Calculated properties

| formula | space group | method | remark | result |
|---|---|---|---|---|
| Ag2VO6As | #2 | r2SCAN + spin-orbit coupling | The undoped crystal's own electrons and holes change the coefficient by 10 μV/K or more up to 10¹⁸ per cm³ at 900 K, and the second set's often at heavier doping and lower temperature too. Those values hang on the gap, and on giving electrons and holes the same relaxation time. r2SCAN usually makes a gap too narrow. HSE06 gives these bands a gap of 2.88 eV; The holes are so heavy that they may hop rather than move in bands, which the calculation assumes | undoped Seebeck coefficient (900 K) -554 μV/K |
| InCa3Na3P4 | #186 | r2SCAN meta-GGA | - | mean longitudinal polar phonon 33 meV |